Computed values

Task: estimate the r2SCAN+rVV10 result for the ligand transfer F* + SiCl2(CH3)2 → Cl* + SiFCl(CH3)2, which hands Cl to a top Y atom (originally bonded to 8 F) on YF<sub>3</sub> (010) surface (1.66 nm² slab cell).
Answer: length of the new Cl-Y bond in the product 2.74 Å